single W atom on suspended single-layer 1H-TaS2 with one V_S in the top face / rev-vdW-DF2 (remark: the same calculation in r2SCAN+rVV10 missed its lab check) / energy relative to an adatom on the pristine sheet (at its deepest site) 0.07 eV
one Nb atom on a substrate-free 1T-HfSe2 single layer with an isolated Se vacancy in the upper atomic plane of Se / r²SCAN+rVV10 (remark: this method missed its lab check) / energy relative to an adatom on the pristine sheet (at its deepest site) -0.60 eV